DFT results

interstitially O-doped Σ17 (1 -5 5)/(-7 -1 1) asymmetric GB (61.9°) in CoSi₂ (C1, fluorite), ML-potential energy ranking 26 of 77 (1 = lowest energy), solute loading 0.99 atoms per nm²; PBEsol (remark: not checked against measurements; may depend on the cell's size); segregation energy from its most stable site in bulk CoSi2 (negative if bound): -0.25 eV